compound  space group  case  method  remark  result
VSe2  -  Se-site As (As_Se) in a sheet, 12.5% As-doped  PW91  doubtful  E_vac − E_F 5.30 eV
Se  C2  -  vdW-DF-cx  doubtful: it relaxed to a cell whose proportions differ from the given one's by over 8%  ω_max(Γ) of the simulation cell 214.5 cm⁻¹
AlGa5As4Sb2  P1  -  WC  doubtful: the gap is so narrow that the bands may be inverted  m_h* (harmonic average over directions) 0.053 m_0
WMoC  Pna21  (010) surface, 6.1 Å film  r²SCAN  -  DOS within ~0.2 eV of E_F 0.666 states/eV per atom
BaSrMgTeO6  F-43m  O-site N (N_O), 16.7% N-doped  PBE  -  total magnetization of the cell 1 μ_B; maximum local spin moment 0.278 μ_B
AuBr  P42/ncm  2D slab, 1 monolayer  HSE06  -  electron affinity χ 3.10 eV
ordered Mg0.5Zn0.5O  P3m1  O-site F (F_O) (next to 3 Mg and 1 Zn), 1 out of 18  PBE  -  unit-cell parameter a 3.318 Å; c 5.234 Å; average distance from the dopant site to its 4 nearest neighbors 2.187 Å; volume change per atom 1.788 %
ordered Cs0.5K0.5Br (11-20) surface  P-3m1  film 7.1 angstroms in thickness  PBEsol  -  E_vac − E_VBM 5.44 eV